Computed values

The etch step (*O)3Si(OH) + HF(g) + HF(g) → (*O)2SiF(OH) + *OH + HF(g) (HF breaking the Si-O back bond, with a second HF as the proton's relay) on a-SiO₂, surface OH number density = 4.1 per nm² (initial first coordination shell of one Si: four O neighbors at 1.59, 1.61, 1.64, 1.65 Å, in-plane cell area 1.45 nm²) was studied in r2SCAN+rVV10 (remark: one patch of a glass that a learned potential made; one site of one small amorphous model; the surface is metastable, as it has a lower form), where its zero-point correction to the co-adsorption energy of both molecules before reaction equals 0.16 eV and its zero-point correction to the reaction energy (from the separated reactants to the separated products) equals 0.10 eV. The etch step *Hf + *OH + HF(g) + H2O(g) → *Hf-F + H2O(g) + H2O(g) (HF turning OH into H2O, with H2O as the proton's relay) on hydroxylated m-HfO₂(1̄11) with 2.3 terminal OH and 2.3 μ-OH per nm² (cell area 1.31 nm²) was studied in r2SCAN+rVV10, where its zero-point correction to the co-adsorption energy of both molecules before reaction equals 0.22 eV and its zero-point correction to the reaction energy (from the separated reactants to the separated products) equals 0.00 eV.